TiNpCdO6 in P-31c by r2SCAN => sizes of spin moments (with spin-orbit coupling, Np) 0.93 μB, net spin moment (with spin-orbit coupling) 0.93 μB per formula unit
MnBi3Na4S8 in R-3m by r2SCAN => sizes of spin moments (with spin-orbit coupling, Mn) 3.99 μB, net spin moment (with spin-orbit coupling) 3.99 μB per formula unit
RuRhBiO6 in P4_2nm by r2SCAN => sizes of spin moments (with spin-orbit coupling, Ru) 1.03 μB
NbTaY2Ge2 in P-4m2 by r2SCAN => sizes of spin moments (with spin-orbit coupling, Y) 0.22 μB, net spin moment (with spin-orbit coupling) 1.30 μB per formula unit
AlCr2W in Fm-3m by r2SCAN => sizes of spin moments (with spin-orbit coupling, W) 0.70 μB, sizes of spin moments (with spin-orbit coupling, Cr) 1.87 μB, net spin moment (with spin-orbit coupling) 3.01 μB per formula unit
Fe2MgTlCl8 in P-1 by r2SCAN+U+rVV10 => sizes of spin moments (with spin-orbit coupling, Fe) 3.70 μB, net spin moment (with spin-orbit coupling) 9.00 μB per formula unit
UAuNaTe3 in Cmcm by r2SCAN+rVV10 => sizes of spin moments (with spin-orbit coupling, U) 2.07 μB
PuAgSe2 in P-42_1m by r2SCAN+rVV10 => sizes of spin moments (with spin-orbit coupling, Pu) 4.64 μB, net spin moment (with spin-orbit coupling) 4.85 μB per formula unit